First-principles data

Cd2Ti4N3 (space group P-6m2), face: (1 0 6)
functional: r2SCAN
share of the equilibrium shape on {106}: 0.0 %